| compound | case | functional | remark | zinc partial atomic charge (IAO scheme, ground state) [e] |
|---|---|---|---|---|
| amorphous Al2O3 on amorphous In3GaZn2O8 | Zn atom (bonded to 4 O at 1.92 to 2.02 Å; 2.5 Å from the defect's centre; 0.4 Å into the amorphous In3GaZn2O8 from the interface) at an O vacancy with added NH (charge +3; spin moment 1 μB; 1.0 Å into the amorphous In3GaZn2O8 from the interface) in a stack | hybrid DFT (HSE06) | one small model of the interface; includes a wider rearrangement of the stack; atoms move off their sites | 1.56 |
| amorphous Al2O3 on amorphous InGaZn4O7 | Zn atom (bonded to 3 O at 1.95 to 2.07 Å; 2.0 Å from the defect's centre; 1.1 Å into the amorphous InGaZn4O7 from the interface) at N on O's site with added H (charge 0; 1.7 Å into the amorphous InGaZn4O7 from the interface) in a stack | hybrid DFT (HSE06) | one small model of the interface; a lower structure may be missing | 1.51 |
| amorphous Al2O3 on amorphous InGa3Zn2O8 | Zn atom (bonded to 4 O at 1.87 to 2.26 Å; 2.3 Å from the defect's centre; 0.8 Å into the amorphous InGa3Zn2O8 from the interface) at a Ga vacancy with added 2 H (charge -1; 2.4 Å into the amorphous InGa3Zn2O8 from the interface) in a stack | hybrid DFT (HSE06) | one small model of the interface; includes a wider rearrangement of the stack | 1.52 |
| bilayer of a-HfO<sub>2</sub> on top of a-InGaZnO<sub>4</sub> | Zn atom (bonded to 4 O at 1.87 to 2.11 Å; 4.0 Å from the defect's centre; 1.3 Å into the amorphous HfO2 from the interface) at an O vacancy with added F (charge +1; 0.8 Å into the amorphous InGaZnO4 from the interface) in a stack | hybrid DFT (HSE06) | one small model of the interface; includes a wider rearrangement of the stack; atoms move off their sites | 1.52 |
| amorphous HfO2 on amorphous In3GaZn2O8 | Zn atom (bonded to 3 O at 1.87 to 2.06 Å and 1 N at 1.94 Å; bonded to the added N; 1.3 Å into the amorphous In3GaZn2O8 from the interface) at N on O's site with added H (charge +2; 1.6 Å into the amorphous In3GaZn2O8 from the interface) in a stack | hybrid DFT (HSE06) | one small model of the interface; includes a wider rearrangement of the stack; a lower structure may be missing | 1.53 |
| SiO<sub>2</sub> on InGaZnO<sub>4</sub> (both amorphous, model 2) | Zn atom (bonded to 4 O at 1.87 to 2.27 Å; 0.8 Å into the amorphous InGaZnO4 from the interface) in a stack | hybrid DFT (HSE06) | one small model of the interface | 1.52 |
| amorphous HfO2 on amorphous InGaZn4O7 | Zn atom (bonded to 5 O at 2.04 to 2.17 Å; 1.7 Å into the amorphous HfO2 from the interface) in a stack | hybrid DFT (HSE06) | one small model of the interface | 1.54 |